{"compound": "Ag3SeBr", "space_group": "R3m", "method": "r2SCAN+rVV10", "ρ_calc [g/cc]": 6.57, "cohesive energy (E_coh) [eV/atom]": 2.90, "DOS at the Fermi level [per eV per atom]": 0.016}
{"compound": "NaCaLaF6", "space_group": "P3", "method": "r²SCAN", "ρ_calc [g/cc]": 4.40, "E_hull (compound itself excluded from the hull) [meV/atom]": 1, "cohesive energy (E_coh) [eV/atom]": 5.45}
{"compound": "K3NbWO7", "space_group": "Cmc21", "method": "r²SCAN", "ρ_calc [g/cc]": 4.93, "E_hull (compound itself excluded from the hull) [meV/atom]": 36, "cohesive energy (E_coh) [eV/atom]": 5.58}
{"compound": "NaHgF3", "space_group": "R3c", "method": "r²SCAN", "ρ_calc [g/cc]": 6.34, "E_hull (compound itself excluded from the hull) [meV/atom]": 14, "cohesive energy (E_coh) [eV/atom]": 2.97}
{"compound": "LiSbS2", "space_group": "R-3", "method": "r²SCAN", "ρ_calc [g/cc]": 3.60, "E_hull (compound itself excluded from the hull) [meV/atom]": 16, "cohesive energy (E_coh) [eV/atom]": 3.28}
{"compound": "NbSeS2", "space_group": "P-1", "method": "r2SCAN+rVV10", "ρ_calc [g/cc]": 4.87, "E_hull (compound itself excluded from the hull) [meV/atom]": 35, "cohesive energy (E_coh) [eV/atom]": 4.79}
{"compound": "CsSeCN", "space_group": "R3m", "method": "r2SCAN+rVV10", "ρ_calc [g/cc]": 2.78, "cohesive energy (E_coh) [eV/atom]": 4.37}
{"compound": "BaTiO3", "space_group": "P4mm", "method": "GGA-PBEsol", "ρ_calc [g/cc]": 6.12, "experimental value": "BaTiO3 (phase not stated): density 6.02 g/cm³ (with 0.45 wt% Fe2O3)"}
{"compound": "NaGa2", "space_group": "Imma", "method": "GGA-PBEsol", "ρ_calc [g/cc]": 4.45, "DOS at the Fermi level [per eV per atom]": 0.40}
{"compound": "Pb2MgReO6", "space_group": "Fm-3m", "method": "r²SCAN", "ρ_calc [g/cc]": 9.54, "E_hull (compound itself excluded from the hull) [meV/atom]": 18, "cohesive energy (E_coh) [eV/atom]": 5.00, "DOS at the Fermi level [per eV per atom]": 0.32}
{"compound": "double perovskite Ba2HoSbO6", "method": "r²SCAN", "ρ_calc [g/cc]": 7.34, "E_hull (compound itself excluded from the hull) [meV/atom]": -115}
{"compound": "TiFeGe", "space_group": "P-62m", "method": "r²SCAN", "ρ_calc [g/cc]": 6.93, "cohesive energy (E_coh) [eV/atom]": 4.91, "DOS at the Fermi level [per eV per atom]": 0.51}
{"compound": "SrCo2SiP", "space_group": "I4mm", "method": "r2SCAN+rVV10", "ρ_calc [g/cc]": 5.43, "cohesive energy (E_coh) [eV/atom]": 4.71, "DOS at the Fermi level [per eV per atom]": 0.422}
{"compound": "RbKLuF5", "space_group": "C2/m", "method": "r2SCAN+rVV10", "ρ_calc [g/cc]": 4.80, "E_hull (compound itself excluded from the hull) [meV/atom]": 26, "cohesive energy (E_coh) [eV/atom]": 5.09}
{"compound": "Sr3NiC6", "space_group": "P63/m", "method": "r²SCAN", "ρ_calc [g/cc]": 3.32, "E_hull (compound itself excluded from the hull) [meV/atom]": -12, "cohesive energy (E_coh) [eV/atom]": 5.74}
{"compound": "La2UO6", "space_group": "Immm", "method": "r²SCAN", "ρ_calc [g/cc]": 7.99, "cohesive energy (E_coh) [eV/atom]": 7.05}